{"formula": "alpha-Al2O3", "sg": "R-3c", "case": "interstitial Au, net spin 1 μB at charge +2 and 0 μB at charge +1", "xc": "DFT-r2SCAN", "remark": "the same atoms are lower as another defect; it has rearranged away from the named sites", "total mass-weighted distortion ΔQ (+2/+1) [amu^½ Å]": 5.76, "largest shift in atomic position between the relaxed +2 and +1 charge states [Å]": 0.39}
{"formula": "beta-Si₃N₄", "case": "N on the Si site, net magnetization 0 μB (q = +1), 1 μB (q = 0)", "xc": "DFT-HSE06", "total mass-weighted distortion ΔQ (+1/0) [amu^½ Å]": 3.17, "largest shift in atomic position between the relaxed +1 and 0 charge states [Å]": 0.42}
{"formula": "baddeleyite-type HfO₂", "case": "Zr-on-Hf substitution neighboring an O monovacancy, oxygen site having 4 hafnium neighbours, mean distance 2.20 Å, excess of spin-up over spin-down worth 1 μB at charge -1 and 0 μB at charge -2", "xc": "HISS", "remark": "the spin is unsure", "total mass-weighted distortion ΔQ (-1/-2) [amu^½ Å]": 2.09, "largest shift in atomic position between the relaxed -1 and -2 charge states [Å]": 0.10}
{"formula": "α-quartz SiO2", "sg": "P3221", "case": "P on O's site, net spin 0 μB at charge +5 and 1 μB at charge +4", "xc": "HISS", "remark": "it has rearranged away from the named sites; an unsure charge correction", "total mass-weighted distortion ΔQ (+5/+4) [amu^½ Å]": 6.00, "largest shift in atomic position between the relaxed +5 and +4 charge states [Å]": 0.64}
{"formula": "wurtzite GaN", "sg": "P6₃mc", "case": "Mn-on-Ga substitution, net magnetization 3 μB (q = +1), 4 μB (q = 0)", "xc": "DFT-HSE06", "total mass-weighted distortion ΔQ (+1/0) [amu^½ Å]": 1.33, "largest shift in atomic position between the relaxed +1 and 0 charge states [Å]": 0.13}
{"formula": "4H-SiC", "case": "B interstitial, net magnetization 1 μB (q = +2), 0 μB (q = +1)", "xc": "DFT-HSE06", "total mass-weighted distortion ΔQ (+2/+1) [amu^½ Å]": 1.00, "largest shift in atomic position between the relaxed +2 and +1 charge states [Å]": 0.17}
{"formula": "diamond cubic Si", "sg": "Fd-3m", "case": "Pd on a lattice site, net magnetization 0 μB (q = 0), 1 μB (q = -1)", "xc": "DFT-r2SCAN", "remark": "the spin is unsure", "total mass-weighted distortion ΔQ (0/-1) [amu^½ Å]": 3.49, "largest shift in atomic position between the relaxed 0 and -1 charge states [Å]": 0.19}